First-principles data

| Compound | System | Method | Remark | Thermodynamically stable charge state for all Fermi levels in the gap of amorphous InGa₃Zn₂O₈ [e] |
|---|---|---|---|---|
| Si_Al point defect close to the interface of amorphous Al₂O₃ on amorphous InGa₃Zn₂O₈ | 5.0 Å from interface 2 in a-Al₂O₃, coordinated by 5 O | HSE06 | one site in one model; shallow levels aren't counted | 1 |